Calculated properties

Sc3PdNi2 intermetallic (P4/mmm, no. 123), Fe_Ni, substitution level 1/8
functional: AM05
N(E) within ~0.4 eV of EF: 0.687 states/eV per atom

LuScO3 (lutetium scandium oxide) (P6_3/mmc, no. 194), (11-20) face, 7.0-Å-thick slab
functional: TM
remark: doubtful: it includes the strain energy of another functional's geometry
surface formation energy: 1.5 J/m²